DFT results

CaZn3 (R-3m, rhombohedral)
functional: r²SCAN
enthalpy of formation: -0.28 eV per atom